Computed values

PBE predicts that a thin film exposing the (11-20) face of MoC (about 7 Å thick, with P for the outermost C) has a density of states within about 0.2 eV of the Fermi level of 0.551 states/eV per atom. HSE06@PBE predicts that the (0001) alpha-Ga2O3 surface (9.0 Å film) has a calculated smallest direct gap of 4.668 eV. In the lab, bulk Ga2O3 (α (corundum), R-3c) shows a smallest direct gap of 5.3 eV. r2SCAN predicts that the neutral V_Ga defect in CuAu-I ordered GaInAs2 [P-4m2] (32-atom cell, from the pure elements) has a formation energy of 3.78 eV. PBE gives the (0001) Au3Sc surface [P63/mmc] (4.8 Å film) (remark: doubtful) a density of states within about 0.2 eV of the Fermi level of 0.404 states/eV per atom.